First-principles data

## ilmenite CoTiO3
r2SCAN+U results
bulk modulus B: 194 GPa

## hexagonal MnIr3 in No. 194
r2SCAN results
modulus of elasticity in shear: 132 GPa
Young's modulus E: 342 GPa

## monoclinic Cu2MnSnO4 in No. 12
r2SCAN+U results
maximum local magnetic moment: 4.24 μ_B
μ_0M_s: 0.00 T
energy by which FM order is favored over the best competing order: -6 meV per magnetic atom

## NiCoSe4 in Pca21
r2SCAN results
heat of formation: -0.32 eV/atom

## monoclinic GeSi3 in No. 12
r2SCAN results
density: 3.14 g/cm^3
formation energy with respect to competing phases: 6 meV atom⁻¹
crystal binding energy relative to isolated atoms: 4.46 eV/atom

## rhombohedral SrGaSn5 in No. 166
r2SCAN results
density: 5.42 g/cm^3
formation energy with respect to competing phases: 61 meV atom⁻¹
crystal binding energy relative to isolated atoms: 3.21 eV/atom
density of states at the Fermi level: 0.15 per eV per atom

## monoclinic CuHfO3 in No. 4
r2SCAN results
maximum local magnetic moment: 0.61 μ_B
μ_0M_s: 0.00 T
energy by which FM order is favored over the best competing order: -41 meV per magnetic atom

## RhAu3Sb2 in P21/c
r2SCAN+rVV10 results
density: 13.08 g/cm^3
formation energy with respect to competing phases: 61 meV atom⁻¹
crystal binding energy relative to isolated atoms: 4.00 eV/atom
density of states at the Fermi level: 0.25 per eV per atom

## tetragonal La4YTi4N10 in No. 139
r2SCAN results
volume per atom: 14.2 Å3/atom

## orthorhombic Zr2Se5 in No. 59
r2SCAN+rVV10 results
volume per atom: 25.5 Å3/atom

## tetragonal CuPtS2 in No. 115
r2SCAN+rVV10 results
density: 7.54 g/cm^3
formation energy with respect to competing phases: 20 meV atom⁻¹
crystal binding energy relative to isolated atoms: 4.49 eV/atom
density of states at the Fermi level: 0.42 per eV per atom

## rhombohedral CrRu4Ga2Al in No. 166
r2SCAN results
density: 9.64 g/cm^3
formation energy with respect to competing phases: 14 meV atom⁻¹
crystal binding energy relative to isolated atoms: 5.10 eV/atom
density of states at the Fermi level: 0.79 per eV per atom

## hexagonal MoS in No. 176
r2SCAN+rVV10 results
heat of formation: -0.59 eV/atom

## rhombohedral Ce2Fe6Be11 in No. 166, compare: mixture
LDA against the same mixture relaxed again results
E(compound) − E(competing-phase mixture) in DFT-LDA: 139 meV atom⁻¹

## orthorhombic MgAuAs in No. 62
r2SCAN+rVV10 results
magnetization M: 0.00 μB/atom

## CaPb3Se4 in Pm-3m, (100) surface
r2SCAN+rVV10 results
surface energy γ: 0.41 J/m^2